Computed values

HSE06 predicts that trigonal potassium hexafluorogermanate has a computed min. direct gap of 8.76 eV.
r²SCAN predicts that ordered Cd0.5Zn0.5TiO3 [R3, #146] has a formation enthalpy of -2.56 eV atom⁻¹.